Calculated properties

Ge on Zn's site in zinc-blende ZnS [F-43m] (charge 0, atom: Zn with 4 S at 2.32 to 2.33 Å, 3.9 Å from the defect) was studied in r2SCAN ΔSCF (remark: such values missed their lab check, which had only other elements), where its Zn 2p binding energy shift with respect to the pristine bulk equals -0.01 eV, its initial-state component of the zinc 2p XPS chemical shift, referenced to the defect-free host equals 0.02 eV and its final-state term of the Zn 2p CLS (referenced to the defect-free bulk) equals -0.03 eV.

Ge at the symmetric [1-210] tilt grain boundary with (20-21) boundary plane in hcp Ru (solute on the Ru site 2.4 Å away from the interface plane, boundary area of 0.72 nm² per solute atom) was studied in r2SCAN (remark: this method missed its lab check), where its energy change on moving the solute from a substitutional site in bulk Ru to the segregation site equals -0.07 eV.